{"formula": "monoclinic ScBiO₄", "sg": "P2/c, no. 13", "xc": "an optimally tuned hybrid (PBE-based)", "tuned short-range Hartree–Fock exchange fraction [%]": 21.7, "spatial spread of the Wannier orbital on which the hybrid functional is tuned [Å²]": 1.02}
{"formula": "monoclinic La₂O₅C", "sg": "C2/c, no. 15", "xc": "DD-r2SCANH with spin-orbit coupling", "difference between the lowest direct and fundamental band gaps (E_dir − Eg) in DD-r2SCANH [eV]": 0.00}
{"formula": "tetragonal PbMgTh", "sg": "I4/mmm, no. 139", "case": "(112) slab", "xc": "r2SCAN meta-GGA", "remark": "on (112), next to Th", "NH₃ dissociation barrier relative to the adsorbed molecule at the r2SCAN level [eV]": 0.96, "r2SCAN TS energy for NH₃ dissociation relative to the gas-phase molecule and clean surface [eV]": -0.073}
{"formula": "rhombohedral ScCu₁₆Gd₁₅O₄₈", "sg": "R3, no. 146", "case": "(0001) slab", "xc": "r2SCAN meta-GGA", "remark": "may be polar", "specific surface energy [J/m^2]": 1.44}
{"formula": "triclinic Sb₈Se₉S₃", "sg": "P-1, no. 2", "xc": "HSE06+D3", "magnetic moment [μB per atom]": 0.00}
{"formula": "perovskite VTmO₃", "case": "(100) slab", "xc": "r2SCAN meta-GGA", "specific surface energy [J/m^2]": 1.59}
{"formula": "beta-VO(SO4)", "sg": "Pnma", "xc": "r2SCAN+U", "formation energy [eV/atom]": -1.93, "observed": "VO(SO4) (phase not stated): formation enthalpy -1309 kJ/mol (298 K)"}
{"formula": "rhombohedral Zn₄CdS₅", "sg": "R3m, no. 160", "case": "V_Zn[0] defect", "xc": "r2SCAN meta-GGA", "net moment change per monovacancy (ΔM_vac) [Bohr magnetons]": 0.00}
{"formula": "tetragonal Co₄Fe₃Si", "sg": "I4/mmm, no. 139", "xc": "r2SCAN with the RPA's correction", "RPA-corrected average energy of a set of vacancies [eV]": 1.26}
{"formula": "HfTiSb", "sg": "Pnma", "case": "(210) surface", "xc": "r2SCAN meta-GGA", "ΔE_F* (r2SCAN) [eV]": -2.579}
{"formula": "triclinic Hf₇BaAsO₁₆", "sg": "P1, no. 1", "xc": "r2SCAN0", "formation energy [eV/atom]": -3.50}
{"formula": "K2ZnSiTe4", "sg": "I-42m", "case": "(110) surface", "xc": "r2SCAN meta-GGA", "remark": "may be polar", "specific surface energy [J/m^2]": 0.70}
{"formula": "Ru5Ir4", "sg": "R-3m", "xc": "r2SCAN meta-GGA", "formation energy [eV/atom]": -0.02}
{"formula": "tetragonal Cs₃NaO₈", "sg": "I-42m, no. 121", "xc": "r2SCAN+rVV10", "formation energy [eV/atom]": -0.94}
{"formula": "Ca5MnO6", "sg": "C2/m", "case": "(51-1) surface", "xc": "r2SCAN meta-GGA", "specific surface energy [J/m^2]": 0.75}
{"formula": "MgZn3Te4", "sg": "I-42m", "xc": "r2SCAN meta-GGA", "volume per atom [Å³ per atom]": 29.8}